Simulation summary

atomic H adsorbed on Si-terminated NiSi2(111) precovered with 13.0 Ni per nm², 1.15 nm² cell by rev-vdW-DF2 => nearest surface Ni distance from adsorbate H 1.65 Å